Compound, Symmetry, System, Method, Theoretical band gap [eV]
Ti5Co6Ni, Immm, +2.25% shear strain between [010] and [100], OFR2, 0.00
Zn2Sn2GeO8, C2/m, -, HSE06, 3.30
trigonal Nb2Sn2PtS10, P-3m1, pressurized to 4 GPa, r2SCAN+D3(BJ), 0.00
tetragonal Al2PtFe, P4/mmm, -, HSE06, 0.00
Sr3TiFe2O9, P4/mmm, -1.6% uniaxial strain along [110], PBEsol+DMFT, 0.00
trigonal WTiS2Se2, P-3m1, +1% biaxial strain parallel to (0001), HSE06+D3(BJ), 0.00
orthorhombic ZnPb2CdO4, Imm2, -, LDA, 1.25
orthorhombic NbCr2TiO8, C222, pressurized to 1.5 GPa, v2-sregTM, 0.00